compound & space group & functional & energy separation between the two highest valence bands [eV] \\
\hline
Rb3Na2PbF9 & #164 & DFT-r2SCAN & 0.00 \\
Li2SrCdCl6 & #15 & r2SCAN+rVV10 & 0.00 \\
Sb(SeO3)F & #11 & r2SCAN+rVV10 & 0.00 \\
ZrO2 & #12 & DFT-r2SCAN & 0.01 \\